First-principles data

formula, functional, remark, Ea from the adsorbed reactant [eV], transition-state energy relative to the gas-phase reactant [eV]
the reaction HN(CH3)2* → N(CH3)2* + H* on Ru(0001), rev-vdW-DF2, this method missed its lab check, 1.11, -0.30